Q: What does HSE06 on r²SCAN geometries give for an H atom (neighbours Ga at 1.64 Å (which has 3 O), In at 2.00 Å (4 O); nearest O at 2.61 and 2.70 Å) at an O vacancy holding two H (charge +1; as two H on metals; the missing O was bonded to 2 In and 1 Ga; nearest metals Ga at 1.7 Å, In at 2.0 Å, In at 2.4 Å, Ga at 3.3 Å and Zn at 3.9 Å) in low-density a-InGaZnO4 (ρ = 4.75 g/cm³) (remark: a learned potential made the glass; the structure isn't a minimum in HSE06; this form is never the stable one in HSE06)?
A: The s-projected atomic spin population (PAW sphere) is 0.005 electrons.

Task: estimate the r²SCAN result for an O atom (neighbours Ga at 1.84 Å (which has 4 O), Ga at 1.87 Å (5 O), Ga at 1.94 Å (3 O); 2.93 Å from the defect) at an O vacancy (charge +1; the missing O was bonded to 3 Ga; nearest metals Ga at 1.6 Å, Ga at 2.0 Å, Ga at 2.1 Å, Zn at 3.1 Å and Ga at 3.1 Å) in amorphous Ga-Zn-O with Ga:Zn = 5:1 (remark: a learned potential made the glass; this form is never the stable one in HSE06).
Answer: s-projected atomic spin population (PAW sphere) 0.009 electrons and p component of the local spin magnetization in the PAW sphere 0.041 electrons

Q: What does LAK on r²SCAN geometries give for an H atom (neighbours In at 2.02 Å (which has 5 O), In at 2.16 Å (5 O), In at 2.32 Å (4 O); nearest O at 2.53 and 2.81 Å) at an O vacancy holding one H (charge 0; as H on metal; the missing O was bonded to 3 In; nearest metals In at 2.0 Å, In at 2.3 Å, In at 2.5 Å, In at 3.0 Å and In at 3.5 Å) in amorphous 3:2:1 indium-gallium-zinc oxide (remark: a learned potential made the glass; it may ionize in a larger cell; this form is never the stable one in HSE06)?
A: The s-projected atomic spin population (PAW sphere) is 0.023 electrons.

Task: estimate the HSE06 on r²SCAN geometries result for an O atom (neighbours Ga at 1.80 Å (which has 3 O), Zn at 1.98 Å (4 O), In at 2.13 Å (6 O); 2.23 Å from the defect) at an O vacancy (charge +1; the missing O was bonded to 2 In and 1 Ga; nearest metals Ga at 1.7 Å, In at 2.2 Å, In at 2.4 Å, Ga at 3.2 Å and Zn at 3.4 Å) in amorphous 3:1:2 indium-gallium-zinc oxide (remark: a learned potential made the glass; it may ionize in a larger cell; this form is never the stable one in HSE06).
Answer: s-projected atomic spin population (PAW sphere) 0.005 electrons and p component of the local spin magnetization in the PAW sphere 0.052 electrons